Simulation summary

formula  space group  case  method  result
Ga2Al4P5As  P3m1, #156  -3% (0001) biaxial strain  DD-RSH-CAM  calculated direct band gap 2.916 eV; median optical excitation energy 5.729 eV
Li4Sr4As3P  Pm, #6  -  DFT-HSE06  calculated direct band gap 1.780 eV; mh* (harmonic average over directions) 0.333 mₑ